Simulation summary

Crystal & Space group & Case & Functional & Remark & Effective activation energy for diffusion along a via the Al antisite-vacancy pair at 300 °C (formation + migration) [eV] & Q$_{2V}$,eff (∥ a, 300 °C), E$_{f}$,2V + E$_{m}$,2V [eV] \\
\hline
orthorhombic HfAl & Cmcm & Al-rich by 0.2 at.% & PBEsol + dilute-defect thermodynamics & the same calculation in r2SCAN missed its lab check on diffusion in compounds; a lower path may exist & 3.79 & 5.26 \\